crystal  space group  method  volume per atom [Å³ per atom]
K2HfO3  P63/mcm  DFT-r2SCAN  15.1
HgMg₂S₄Zn  I-42m, No. 121  DFT-HSE06  22.7
AlHf₂N MAX phase  -  DFT-PBEsol  15.4
KO₃PdTb  C2/m, No. 12  DFT-HSE06  14.9
AuHgMg₄  Pmc2₁, No. 26  DFT-r2SCAN  19.7
ScAu4In  F-43m  DFT-r2SCAN  19.5
CaAu4Ge2  Cmmm  DFT-r2SCAN  19.7
Y3C2  P-3m1  vdW-DF-cx  20.3